Task: estimate the PBEsol result for tantalum-site titanium (site 3 of 3) in Ta₃SbO₁₀ (Pm, #6) (1 of 6 replaced).
Answer: net spin magnetic moment per cell 1 μB and maximum local spin moment 0.212 μB

Task: estimate the r2SCAN result for Li₈BC₇ (Fmm2, #42) (close dopant pair).
Answer: net spin magnetic moment per cell 2 μB, maximum local spin moment 0.461 μB and E_int of the pair (< 0 for attraction) -0.670 eV

Q: What does LDA give for lithium-site lead in CaLi₆Cl₈ (Fm3̄m, #225) (1 of 12 replaced)?
A: The net spin magnetic moment per cell is 0.998 μB and the maximum local spin moment is 0.275 μB.

Task: estimate the PBE result for Ni substituting for Mn in rhodochrosite (MnCO3) (R-3c) (1 in 8).
Answer: net spin magnetic moment per cell 2.999 μB and maximum local spin moment 4.499 μB

Q: What does optB86b-vdW give for P substituting for S in a sheet of InS (25% P) (remark: doubtful)?
A: The net spin magnetic moment per cell is 0.357 μB and the maximum local spin moment is 0.081 μB.

Q: What does PBEsol give for nitrogen-site carbon (site 3 of 4) in ordered Sc₀.₂₅In₀.₇₅N (Pm, #6) (6.25% C doping)?
A: The net spin magnetic moment per cell is 0.913 μB and the maximum local spin moment is 0.178 μB.

Q: What does PBE give for germanium-site indium (site 2 of 3) in SnGe₃Si₂N₈ (Pm, #6) (1 of 6 replaced) (remark: doubtful)?
A: The net spin magnetic moment per cell is 0.390 μB and the maximum local spin moment is 0.095 μB.

Task: estimate the revPBE+D3(BJ) result for a neutral Al vacancy in LiAlS2 (P3m1) (36-atom cell).
Answer: net spin magnetic moment per cell 0.999 μB and maximum local spin moment 0.315 μB

Task: estimate the PBE result for strontium-site potassium in Be₃SrO₄ (P6̄2c, #190) (1 of 6 replaced) (remark: doubtful: the moment doesn't fit the electron count, so bands are partly filled on this k-mesh).
Answer: net spin magnetic moment per cell 0.851 μB and maximum local spin moment 0.086 μB

Q: What does PBE give for silicon-site boron in wurtzite-derived ZnSiN₂ (1 of 8 replaced)?
A: The net spin magnetic moment per cell is 0.999 μB and the maximum local spin moment is 0.108 μB.

Task: estimate the PBE result for a neutral Cd-on-P antisite in BaCd2P2 (P-3m1) (30-atom cell) (remark: doubtful: the moment doesn't fit the electron count, so bands are partly filled on this k-mesh).
Answer: net spin magnetic moment per cell 0.688 μB and maximum local spin moment 0.060 μB

Q: What does PBEsol give for oxygen-site phosphorus (site 2 of 5) in ordered Ge₀.₅Si₀.₅O₂ (C2, #5) (1 of 24 replaced)?
A: The net spin magnetic moment per cell is 1 μB and the maximum local spin moment is 0.327 μB.

Task: estimate the PBEsol result for titanium-site bismuth in rutile TiO₂ (1 of 8 replaced) (remark: doubtful).
Answer: net spin magnetic moment per cell 0.480 μB and maximum local spin moment 0.091 μB

Task: estimate the PBEsol result for a neutral missing antimony atom in PbSb₂O₃S₃ (Cm, #8) (27 atoms/cell).
Answer: net spin magnetic moment per cell 1 μB and maximum local spin moment 0.217 μB

Task: estimate the PBE+D3(BJ) result for C substituting for N (site 2 of 8) in Sn3GeSi2N8 (Pm) (12.5% C) (remark: doubtful).
Answer: net spin magnetic moment per cell 0.111 μB and maximum local spin moment 0.048 μB

Q: What does PBEsol give for a neutral missing indium atom (site 2 of 2) in ordered In₀.₂₅Al₀.₇₅N (P3m1, #156) (48 atoms/cell) (remark: doubtful: the moment doesn't fit the electron count, so bands are partly filled on this k-mesh)?
A: The net spin magnetic moment per cell is 2.823 μB and the maximum local spin moment is 0.548 μB.

Task: estimate the PBE+U result for tin-site antimony in SnZrMn₂O₆ (R3, #146) (1 of 4 replaced).
Answer: net spin magnetic moment per cell 0.926 μB and maximum local spin moment 4.619 μB

Task: estimate the RPBE result for a neutral antimony-on-indium antisite defect (next to 1 As and 3 Sb) in Al₂In₃As₂Sb₃ (Cm, #8) (30 atoms/cell) (remark: doubtful).
Answer: net spin magnetic moment per cell 0.182 μB and maximum local spin moment 0.029 μB

Q: What does PBE give for a neutral C vacancy in 3C-SiC (F-43m) (32-atom cell) (remark: doubtful: the moment doesn't fit the electron count, so bands are partly filled on this k-mesh)?
A: The net spin magnetic moment per cell is 0.516 μB and the maximum local spin moment is 0.032 μB.

Task: estimate the r2SCAN result for a neutral missing tin atom (site 1 of 2) in Sn₂GeSiO₈ (P2, #3) (48 atoms/cell).
Answer: net spin magnetic moment per cell 4 μB and maximum local spin moment 0.688 μB

Task: estimate the B3LYP result for molybdenum-site antimony in 2H-MoSe₂ (P6₃/mmc, #194) (+3% biaxial strain in the (0001) plane, 1/8 doping).
Answer: net spin magnetic moment per cell 1 μB and maximum local spin moment 0.328 μB

Task: estimate the PBE result for a neutral missing titanium atom in TiRb₄Se₄ (P4̄3m, #215) (36 atoms/cell).
Answer: net spin magnetic moment per cell 4 μB and maximum local spin moment 0.641 μB

Q: What does LDA give for a neutral missing nitrogen atom (site 2 of 6) in Al₃Ga₂ScN₆ (Cm, #8) (36 atoms/cell) (remark: doubtful)?
A: The net spin magnetic moment per cell is 0.326 μB and the maximum local spin moment is 0.039 μB.

Q: What does PBEsol give for a neutral Si vacancy in Si2N2O (Cmc21) (30-atom cell)?
A: The net spin magnetic moment per cell is 4.001 μB and the maximum local spin moment is 0.613 μB.